{"compound": "tetragonal RhNiP(100) surface", "space_group": "P4/nmm, No. 129", "system": "8.7 Å thin film", "method": "HISS", "DOS near EF (about ±0.2 eV) [states/eV per atom]": 0.217}
{"compound": "tetragonal VPtGa", "space_group": "I4mm, No. 107", "method": "HISS", "DOS near EF (about ±0.2 eV) [states/eV per atom]": 0.505, "average electron speed at the Fermi level [10⁵ m/s]": 3.041}